First-principles data

| compound | system | functional | remark | log10 of the uptake rate ratio of W(110) to SiOCH at 150 °C | log10 of the uptake rate ratio of W(110) to SiOCH at 250 °C | log10 of the uptake rate ratio of W(110) to SiOCH at 350 °C |
|---|---|---|---|---|---|---|
| bare W(110) vs. methylated amorphous SiO2 standing in for SiOCH, σ(Si-CH3) = 2.8 nm⁻², σ(OH) = 1.4 nm⁻² | initial uptake of pentakis(dimethylamido)tantalum with no inhibitor, precursor gas at 10 Pa | transition-state theory on optB88-vdW//r2SCAN+rVV10 (no better than guessing on published processes) | r2SCAN+rVV10 missed its lab check on sticking probabilities; first steps on ideal surfaces, not a film's selectivity; one patch of a glass that a learned potential made; the slab may have a lower form; this approach missed its lab check on selectivity; uptake on W(110) may be too high | 0.0 | 0.0 | 0.0 |